First-principles data

| Compound | System | Functional | Remark | (0/2-) transition level below the conduction band [eV] |
|---|---|---|---|---|
| interstitial O in amorphous InGaZnO4 | at a site where it rests at charge 0 as a peroxide ion, with O bonded to Ga at 2.05 Å, and O bonded to In at 2.15 Å, In at 2.21 Å, In at 2.65 Å | r²SCAN | a learned potential made the glass; not checked against measurements, and a related check on crystals missed; the RPA puts such levels lower in energy; one site in one model | 0.60 |